an isolated pair of neutral N and Cl atoms (lowest electronic state found) was studied in scalar-relativistic r2SCAN, where its highest occupied one-electron energy level at an internuclear separation of 0.8 Å equals -4.58 eV, its highest occupied one-electron energy level at an internuclear separation of 0.9 Å equals -4.55 eV, its highest occupied one-electron energy level at an internuclear separation of 1 Å equals -4.72 eV, its highest occupied one-electron energy level at an internuclear separation of 1.1 Å equals -4.98 eV, its highest occupied one-electron energy level at an internuclear separation of 1.2 Å equals -5.32 eV and its highest occupied one-electron energy level at an internuclear separation of 1.3 Å equals -5.71 eV.